Simulation summary

crystal	symmetry	system	theory	lowest q = 0 optical phonon frequency ν_opt (minus sign if imaginary) [1/cm]
TaAl	P4/mmm	-	PET-OMat-S (machine-learned potential)	213.8
ordered In0.25Ga0.25Al0.5P	P3m1	(0001) plane strained biaxially by +3%	PW91	57.61
ordered CuAl0.5Ga0.5S2	I-4	(001) plane strained biaxially by -2%	DFT (PBE)	80.73
Fe2PtNi	Pmmm	-	SevenNet-0 (machine-learned potential)	83.49